Calculated properties

At the SevenNet-0 (machine-learned potential) level, Li2NbPO6 in R-3 (remark: without LO-TO splitting) shows a highest phonon wavenumber at q = 0 (without LO–TO splitting) of 913 1/cm.
According to PET-OMat-S (machine-learned potential), RuTaAs in #216 (remark: without LO-TO splitting) has a highest phonon wavenumber at q = 0 (without LO–TO splitting) of 222 1/cm.
According to GGA-PBEsol, ZrAuAl2 in P4/mmm has a Debye temperature from elastic wave velocities of 369.8 K.
At the r²SCAN+D3(BJ)-ATM level, Li3NaCs2F6 in #5 (remark: doubtful) shows a hole effective mass m_h* harmonically averaged over directions of 1.739 m₀.